DFT results

| formula | symmetry | system | theory | remark | result |
|---|---|---|---|---|---|
| Bi₂O₁₀Se₃ | C2/c, no. 15 | As on the Se site (AsSe) (3-fold site), 1/6 substitution | DFT-PBEsol | - | total spin moment ms of the cell 1 μ_B; maximum local spin moment 0.166 μ_B |
| SeTe₃Zn₄ | P4̄3m, no. 215 | Sb on the Zn site (SbZn), 1/16 substitution | DFT-PBEsol | - | total spin moment ms of the cell 0.926 μ_B; maximum local spin moment 0.249 μ_B |
| (010) BaBi₃Pt surface | Pmn2₁, no. 31 | 19.6 Å thick film | DFT-PBEsol | - | work function Φ 3.24 eV |
| Cu₂Se₂SiTe₂Zn | C2, no. 5 | In on the Zn site (InZn), 25% In substitution | PBEsol+D3(BJ) | - | computed highest occupied to lowest unoccupied eigenvalue gap 0.000 eV |
| Bi₂KNa₂Rb₃ | P3m1, no. 156 | Te on the Bi site (TeBi) (site 1 of 2), 1/8 substitution | r2SCAN+rVV10 | doubtful: it includes the strain energy of another functional's geometry | substitutional energy -1.03 eV |
| Au₂SnY₂ | P4₂/mnm, no. 136 | - | r2SCAN+rVV10 | - | formation energy from the elements -0.94 eV/atom |
| Fe₅Pd | P2/m, no. 10 | - | DFT-r2SCAN | - | bulk modulus B 173 GPa |
| Pd₂Si₃Y₃ | P2₁/m, no. 11 | Zr on the Y site (ZrY) (15-fold site), 1/12 substitution | DFT-r2SCAN | - | length of lattice vector a 4.251 Å; lattice parameter b 14.08 Å; cell parameter along the c axis 5.606 Å; average distance from the dopant site to its 15 nearest neighbors 3.249 Å; relative change in mean atomic volume -1.200 % |
| (010) CuSTeY surface | P2₁/c, no. 14 | 7.4 Å thick film | DFT-HSE06 | - | E_vac − E_VBM 5.45 eV |
| CdSb₂ | P3̄m1, no. 164 | - | OFR2 | doubtful | average Fermi velocity 8.039 10⁵ m/s |
| HfTa2Al2 | P4/mbm | (101) surface, 10.8 Å film | DFT-r2SCAN | - | average nearest-neighbour interatomic distance 2.668 Å; slab thickness d between the centres of the outermost atoms 9.613 Å; shortest interatomic distance d_min 2.537 Å |
| Au9Ag2Sn | P4/mmm | neutral Ag vacancy, 24-atom cell | DFT-r2SCAN | - | density of electronic states g(E) within roughly 0.4 eV on either side of the Fermi level 0.339 states/eV per atom |
| (112̄0) AsSn₂Te surface | R3̄m, no. 166 | 4.2 Å thick film | DFT-PBEsol | - | computed energy gap 0.00 eV |
| Au₃Ge₄La₂Pd | C222, no. 21 | Cd on the Au site (CdAu) (4-fold site), 1/9 substitution | PET-OMAD-S (machine-learned potential) | - | substitutional energy 0.53 eV |
| Bi₉CaLa₂ | P4/mmm, no. 123 | neutral Bi interstitial (Biᵢ), 24 atoms/cell | DFT-r2SCAN | - | largest atomic shift in the host crystal 1.028 Å |
| Zr4Sb2AsP | P-3m1 | (11-20) surface, 9.6 Å film | vdW-DF-C09 | - | computed energy gap 0.00 eV |
| (001) Nb₅Ru₆Ta surface | Immm, no. 71 | 12.6 Å thick film | BEEF-vdW | - | work function Φ 4.62 eV |
| SSeTl₄ | P1̄, no. 2 | - | DFT-PBEsol | - | bulk modulus B 21 GPa |
| (112̄0) CdHg₃Se₂Te₂ surface | R3m, no. 160 | 4.5 Å thick film | BEEF-vdW | - | computed energy gap 1.31 eV |
| AlAs₅Ga₂In₂ | I4̄m2, no. 119 | - | DFT-PBEsol | - | softest optical mode frequency at q = 0 (negative if unstable) 45.73 1/cm |
| Ge₄Hf₄NbV | P4/m, no. 83 | - | mBEEF | - | formation energy from the elements -0.67 eV/atom |
| Mo₂SSeTe₂ | - | two-dimensional structure | WC | doubtful | E_vac − E_CBM 3.83 eV |
| GaIn₃SSe₃ | - | two-dimensional structure | TM | - | E_vac − E_VBM 6.04 eV |
| Cd₂O₅Zn₃ | Imm2, no. 44 | Al on the Zn site (AlZn) (site 1 of 2), 1/9 substitution | DFT-HSE06 | - | substitutional energy -3.33 eV |
| Bi₂S₂Te | R3̄m, no. 166 | two-dimensional structure, thickness of 2 layers | HISS+SOC | - | E_vac − E_VBM 6.47 eV |
| BaGa₃Pt | I4mm, no. 107 | neutral Ga-on-Pt antisite defect (GaPt), relative to the pure elements, supercell of 25 atoms | DFT (LDA) | doubtful: it includes the strain energy of another functional's geometry | formation enthalpy 0.74 eV |
| (010) AsLiRb₂ surface | Cmcm, no. 63 | 12.3 Å thick film | rMS-RPBEl | doubtful | work function Φ 2.35 eV |
| (001) F₄Fr₅H surface | I4/m, no. 87 | 6.1 Å thick film | DFT-r2SCAN | - | E_vac − E_CBM 0.38 eV |
| Bi2STeCl2 | P3m1 | Sb substituting for Te, 25% Sb | r2SCAN+rVV10 | doubtful: the moment doesn't fit the electron count, so bands are partly filled on this k-mesh | total spin moment ms of the cell 0.556 μ_B; maximum local spin moment 0.126 μ_B |
| B₃CsH₃ | Fm3̄m, no. 225 | neutral H-site vacancy (VH), relative to the pure elements, supercell of 28 atoms | DFT-PBEsol | - | formation enthalpy 2.34 eV |
| (001) ullmannite-type BiIrTe surface | - | 16.3 Å thick film | DFT-PBEsol | - | E_vac − E_CBM 4.54 eV |
| Ru₃Sc₄Si | - | film with its surfaces parallel to the (110) planes, ~9 Å thick, indexed on the ordered crystal's axes, outermost Ru replaced by Ni | DFT (LDA) | - | computed energy gap 0.00 eV |